Computed values

Q: What does DFT (r2SCAN) give for monoclinic Nb2Mn3Ru in C2/m?
A: The bare plasma frequency ωpl is 1.97 eV, the RMS Fermi velocity is 1.47 ×10⁵ m/s, the ρ0 × λ is 20.4 ×10⁻¹⁶ Ω m², the ħω_p,min is 1.66 eV, the max. plasma freq. is 2.12 eV and the ρλ along the most favorable axis is 17.9 ×10⁻¹⁶ Ω m².

Task: estimate the DFT (r2SCAN) result for orthorhombic ScMgZnSn in Pmmm.
Answer: bare plasma frequency ωpl 5.11 eV, RMS Fermi velocity 8.03 ×10⁵ m/s, ρ0 × λ 15.5 ×10⁻¹⁶ Ω m², ħω_p,min 4.83 eV, max. plasma freq. 5.47 eV and ρλ along the most favorable axis 13.2 ×10⁻¹⁶ Ω m²

Q: What does DFT (r2SCAN) give for monoclinic VPd8Cu2 in C2/m?
A: The bare plasma frequency ωpl is 3.25 eV, the RMS Fermi velocity is 2.64 ×10⁵ m/s, the ρ0 × λ is 15.4 ×10⁻¹⁶ Ω m², the ħω_p,min is 3.19 eV, the max. plasma freq. is 3.32 eV and the ρλ along the most favorable axis is 14.4 ×10⁻¹⁶ Ω m².

Q: What does r²SCAN+rVV10 give for Sn3SbAs2 in Fmm2?
A: The bare plasma frequency ωpl is 6.48 eV, the RMS Fermi velocity is 12.3 ×10⁵ m/s, the ρ0 × λ is 15.1 ×10⁻¹⁶ Ω m², the ħω_p,min is 2.86 eV, the max. plasma freq. is 7.98 eV and the ρλ along the most favorable axis is 10.0 ×10⁻¹⁶ Ω m².

Task: estimate the DFT (r2SCAN) result for cubic NbNi2Zn in Fm-3m.
Answer: bare plasma frequency ωpl 4.14 eV, RMS Fermi velocity 2.92 ×10⁵ m/s and ρ0 × λ 9.08 ×10⁻¹⁶ Ω m²

Task: estimate the r²SCAN+rVV10 result for tetragonal CaScSb in P4/nmm.
Answer: bare plasma frequency ωpl 0.71 eV, RMS Fermi velocity 1.63 ×10⁵ m/s, ρ0 × λ 171 ×10⁻¹⁶ Ω m², ħω_p,min 0.65 eV, max. plasma freq. 0.82 eV and ρλ along the most favorable axis 136 ×10⁻¹⁶ Ω m²

Q: What does DFT (r2SCAN) give for rhombohedral Rh2CuSn4 in R-3m?
A: The bare plasma frequency ωpl is 5.94 eV, the RMS Fermi velocity is 8.58 ×10⁵ m/s, the ρ0 × λ is 12.2 ×10⁻¹⁶ Ω m², the ħω_p,min is 4.35 eV, the max. plasma freq. is 6.59 eV and the ρλ along the most favorable axis is 9.87 ×10⁻¹⁶ Ω m².

Task: estimate the DFT (r2SCAN) result for monoclinic CaZn4Ge2 in P2/m.
Answer: bare plasma frequency ωpl 5.59 eV, RMS Fermi velocity 10.5 ×10⁵ m/s, ρ0 × λ 17.4 ×10⁻¹⁶ Ω m², ħω_p,min 5.46 eV, max. plasma freq. 5.82 eV and ρλ along the most favorable axis 16.9 ×10⁻¹⁶ Ω m²

Q: What does r²SCAN+rVV10 give for La4RhIrTe2 in P2/m?
A: The bare plasma frequency ωpl is 3.52 eV, the RMS Fermi velocity is 4.71 ×10⁵ m/s, the ρ0 × λ is 19.4 ×10⁻¹⁶ Ω m², the ħω_p,min is 3.35 eV, the max. plasma freq. is 3.74 eV and the ρλ along the most favorable axis is 16.5 ×10⁻¹⁶ Ω m².

Task: estimate the DFT (r2SCAN) result for monoclinic CoNiSb4 in P2/m.
Answer: bare plasma frequency ωpl 3.95 eV, RMS Fermi velocity 6.96 ×10⁵ m/s, ρ0 × λ 22.6 ×10⁻¹⁶ Ω m², ħω_p,min 2.92 eV, max. plasma freq. 4.88 eV and ρλ along the most favorable axis 15.1 ×10⁻¹⁶ Ω m²

Q: What does DFT (r2SCAN) give for ScPtSi in P-62m?
A: The bare plasma frequency ωpl is 3.54 eV, the RMS Fermi velocity is 4.53 ×10⁵ m/s, the ρ0 × λ is 18.5 ×10⁻¹⁶ Ω m², the ħω_p,min is 2.88 eV, the max. plasma freq. is 4.58 eV and the ρλ along the most favorable axis is 12.4 ×10⁻¹⁶ Ω m².

Q: What does DFT (r2SCAN) give for Ni4AgIn in F-43m?
A: The bare plasma frequency ωpl is 5.43 eV, the RMS Fermi velocity is 4.25 ×10⁵ m/s, the ρ0 × λ is 8.11 ×10⁻¹⁶ Ω m² and the transport spin polarisation is 34 %.